[HSE06 on r2SCAN geometries] amorphous InGaZnO4, O atom (bonded to 2 Ga and 1 Zn; 2.48 Å from the defect) at interstitial H (charge -1; as a hydroxyl; nearest metals Ga at 2.3 Å, In at 2.4 Å, Ga at 2.4 Å, Ga at 2.6 Å and In at 3.0 Å) (remark: such values missed their lab check; a learned potential made the glass; metals trap two of the electrons, and in HSE06 such forms are almost never as stable as charge +1; includes a lasting rearrangement of the glass; the sign means little, as η is near 1): quadrupole coupling C_Q of ¹⁷O = -4.14 MHz
[LAK on r2SCAN geometries] amorphous Ga2O3, O atom (bonded to 4 Ga; 3.35 Å from the defect) at an O vacancy holding one H (charge +1; as H on metal; the missing O was bonded to 3 Ga; nearest metals Ga at 1.7 Å, Ga at 2.5 Å, Ga at 2.6 Å, Ga at 3.6 Å and Ga at 3.6 Å) (remark: such values missed their lab check; a learned potential made the glass; includes a lasting rearrangement of the glass): quadrupole coupling C_Q of ¹⁷O = 2.64 MHz
[LAK on r2SCAN geometries] amorphous indium gallium zinc oxide with an atomic ratio of In:Ga:Zn = 5:1:6, O atom (bonded to 2 In and 1 Ga; 2.51 Å from the defect) at interstitial H (charge -1; as H on metal; nearest metals In at 1.9 Å, In at 2.0 Å, In at 2.2 Å, Zn at 2.9 Å and In at 3.5 Å) (remark: such values missed their lab check; a learned potential made the glass; usually not the lowest form at this charge; includes a lasting rearrangement of the glass): quadrupole coupling C_Q of ¹⁷O = 4.23 MHz
[HSE06 on r2SCAN geometries] amorphous indium gallium zinc oxide with an atomic ratio of In:Ga:Zn = 4:2:3, O atom (bonded to 2 In and 1 Ga; 2.80 Å from the defect) at interstitial H (charge +1; as a hydroxyl; nearest metals Zn at 2.4 Å, Zn at 2.5 Å, Zn at 2.6 Å, In at 2.8 Å and In at 3.6 Å) (remark: such values missed their lab check; a learned potential made the glass; includes a lasting rearrangement of the glass): quadrupole coupling C_Q of ¹⁷O = 5.80 MHz